Simulation summary

| Compound | System | Functional | Remark | Result |
|---|---|---|---|---|
| Mo(321): CCCC* → 2 C2* | - | rev-vdW-DF2 | this method missed its lab check | activation energy from the adsorbed reactant 0.23 eV |
| *AlBr2Cl → *AlBr2 + *Cl on the Al/Sc-terminated Al3Sc(111) facet | - | rev-vdW-DF2 | this method missed its lab check | activation energy from the adsorbed reactant 0.20 eV; transition-state energy relative to the gas-phase reactant -1.80 eV |
| the reaction CH3CH2CH2CH3* → CH3CH2CH2CH2* + H* on Al-terminated θ-CuAl2(001) | - | r²SCAN+rVV10//rev-vdW-DF2 | the same calculation in rev-vdW-DF2 missed its lab check | activation energy from the adsorbed reactant 1.41 eV; transition-state energy relative to the gas-phase reactant 1.06 eV |
| the reaction SiIOC(CH3)(CHC(CH3)(O))* → acac* + SiI* on Si-terminated NiSi2(111) | acac: acetylacetonate | rev-vdW-DF2 | this method missed its lab check | activation energy from the adsorbed reactant 1.23 eV |
| scission of chemisorbed COH into adsorbed CO and adsorbed H on CsCl-type RuSi(110) with Ru/Si termination | - | optB88-vdW//rev-vdW-DF2 | the same calculation in rev-vdW-DF2 missed its lab check | activation energy from the adsorbed reactant 0.74 eV |
| NH* → H* + N* on NH-precovered Ru(0001) (5.9 NH/nm²) | cell cross-section 1.02 nm^2 | optB88-vdW//rev-vdW-DF2 | the same calculation in rev-vdW-DF2 missed its lab check on clean surfaces' barriers | activation energy from the adsorbed reactant 1.26 eV; reverse activation barrier from the separately adsorbed products 1.32 eV; ETS(covered) − ETS(clean), both relative to the gas phase 0.60 eV |
| elementary step CH2C(O)CHNC* + * → CH2C(CH)O* + CN* on Cu(111) | - | r²SCAN+rVV10//rev-vdW-DF2 | the same calculation in rev-vdW-DF2 missed its lab check | activation energy from the adsorbed reactant 1.31 eV |
| the reaction AlHI2* → AlI2* + H* on Al-terminated γ-TiAl(110) | - | RPBE//rev-vdW-DF2 | - | activation energy from the adsorbed reactant 0.23 eV; transition-state energy relative to the gas-phase reactant -1.31 eV |
| decomposition of an adsorbed EtCp ligand to adsorbed cyclo[C(CHCH3)CHCHCHCH] and adsorbed H on Ir(211) | - | rev-vdW-DF2 | this method missed its lab check; the barrier may be too low, as DFT didn't follow the whole path | activation energy from the adsorbed reactant 0.40 eV |
| reaction Al(C2H5)(acac)* → Al(acac)* + C2H5* on Al/Rh-terminated RhAl(110) | acac: acetylacetonate | rev-vdW-DF2 | this method missed its lab check | activation energy from the adsorbed reactant 0.85 eV |
| H atom transfer from adsorbed SiH3OH to the Si-terminated (112) surface of tetragonal WSi2, leaving SiH2OH* | - | rev-vdW-DF2 | this method missed its lab check | activation energy from the adsorbed reactant 0.37 eV; transition-state energy relative to the gas-phase reactant -0.23 eV |
| the reaction SiH2F* → SiH2* + F* on Si-terminated C49-TiSi2(021) (axes a < c < b) | - | RPBE//rev-vdW-DF2 | - | activation energy from the adsorbed reactant 0.87 eV |
| *AlH(CH2CHCH2) → *Al(CH2CHCH2) + *H on the Al/Ir-terminated IrAl(110) facet | - | optB88-vdW//rev-vdW-DF2 | the same calculation in rev-vdW-DF2 missed its lab check | activation energy from the adsorbed reactant 0.18 eV |
| the reaction MoOI4* → MoI4* + O* on Mo/Si-terminated tetragonal MoSi2(110) | - | optB88-vdW//rev-vdW-DF2 | the same calculation in rev-vdW-DF2 missed its lab check | activation energy from the adsorbed reactant 0.77 eV; transition-state energy relative to the gas-phase reactant -5.63 eV |
| bond scission in adsorbed CH2CHC yielding CHCHC* + H* on the Ni/Si termination of NiSi(010) (Miller indices for b < a < c) | - | r²SCAN+rVV10//rev-vdW-DF2 | the same calculation in rev-vdW-DF2 missed its lab check | activation energy from the adsorbed reactant 1.35 eV |
| scission of surface-bound CNH2 into surface-bound NH2 and a carbon adatom on Co(0001) | - | r²SCAN+rVV10//rev-vdW-DF2 | the same calculation in rev-vdW-DF2 missed its lab check | activation energy from the adsorbed reactant 1.78 eV |
| dissociation of adsorbed C2H6 into 2 adsorbed CH3 on the Al-terminated Al3Ti(110) surface | - | RPBE//rev-vdW-DF2 | - | activation energy from the adsorbed reactant 2.90 eV; transition-state energy relative to the gas-phase reactant 2.98 eV |
| dissociation of adsorbed HI into adsorbed H and I on Si-terminated Mo3Si(110) | - | r²SCAN+rVV10//rev-vdW-DF2 | the same calculation in rev-vdW-DF2 missed its lab check | activation energy from the adsorbed reactant 0.12 eV; transition-state energy relative to the gas-phase reactant -0.44 eV |
| ring opening of adsorbed cyclo[C(C)CCHCHCH] to CCHCHCHCC* on Rh(211) | - | rev-vdW-DF2 | this method missed its lab check | activation energy from the adsorbed reactant 0.71 eV |
| the reaction Ni(CH2CHCH)* → Ni* + CH2CHCH* on Ni(111) | - | rev-vdW-DF2 | this method missed its lab check | activation energy from the adsorbed reactant 0.32 eV |
| elementary step CH3OH* → CH3O* + H* on the Si-terminated (011) surface of IrSi (axes b < a < c) | - | rev-vdW-DF2 | this method missed its lab check | activation energy from the adsorbed reactant 0.19 eV; transition-state energy relative to the gas-phase reactant -0.78 eV |
| surface reaction BH2Cl_ads → BHCl_ads + H_ads on single-crystal W(110) | - | optB88-vdW//rev-vdW-DF2 | the same calculation in rev-vdW-DF2 missed its lab check | activation energy from the adsorbed reactant 0.49 eV; transition-state energy relative to the gas-phase reactant -2.21 eV |
| the reaction Al(N(CH3)2)F* → Al(N(CH3)2)* + F* on Al-terminated RuAl(100) | - | r²SCAN+rVV10//rev-vdW-DF2 | the same calculation in rev-vdW-DF2 missed its lab check | activation energy from the adsorbed reactant 0.97 eV |
| *CH3C(CH3)NCCHN → *CH3C(CH2)NCCHN + *H on the Al/Co-terminated CoAl(110) facet | - | r²SCAN+rVV10//rev-vdW-DF2 | the same calculation in rev-vdW-DF2 missed its lab check; the energy of spin polarization is rev-vdW-DF2's; the slab's lower magnetic state isn't used | activation energy from the adsorbed reactant 0.82 eV |
| the reaction Mo(NH3)Cl3* → Mo(NH2)Cl3* + H* on Mo/N-terminated β-Mo2N(001) | - | rev-vdW-DF2 | this method missed its lab check | activation energy from the adsorbed reactant 0.86 eV |
| reaction Mo(N(CH3)2)* → Mo(CH3NCH2)* + H* on Si-terminated Mo5Si3(110) | - | optB88-vdW//rev-vdW-DF2 | the same calculation in rev-vdW-DF2 missed its lab check; the barrier may be too low, as DFT didn't follow the whole path | activation energy from the adsorbed reactant 0.87 eV |
| SiI4* → SiI3* + I* on the Si-terminated CoSi2(111) surface | - | r²SCAN+rVV10//rev-vdW-DF2 | the same calculation in rev-vdW-DF2 missed its lab check | activation energy from the adsorbed reactant 0.25 eV; transition-state energy relative to the gas-phase reactant -0.46 eV |
| the reaction Ta(NH2)F2* → TaF2* + NH2* on N-terminated ε-TaN(10-11) | - | optB88-vdW//rev-vdW-DF2 | the same calculation in rev-vdW-DF2 missed its lab check | activation energy from the adsorbed reactant 0.56 eV |
| the reaction CH2CHCCH* → CH2CHCC* + H* on Si-terminated PtSi(011) (axes b < a < c) | - | rev-vdW-DF2 | this method missed its lab check | activation energy from the adsorbed reactant 2.01 eV; transition-state energy relative to the gas-phase reactant -0.86 eV |
| *CH2NH2 → *CHNH2 + *H on the N/Ti-terminated TiN(100) facet | - | r²SCAN+rVV10//rev-vdW-DF2 | the same calculation in rev-vdW-DF2 missed its lab check | activation energy from the adsorbed reactant 1.77 eV |
| reaction NiCp2* → Ni(Cp)* + (Cp)* on Ni-terminated δ-Ni2Si(100) (axes b < a < c) | - | optB88-vdW//rev-vdW-DF2 | the same calculation in rev-vdW-DF2 missed its lab check; DFT didn't follow the whole path; the saddle is mainly another motion than the bond's breaking | activation energy from the adsorbed reactant 0.72 eV; transition-state energy relative to the gas-phase reactant -0.96 eV |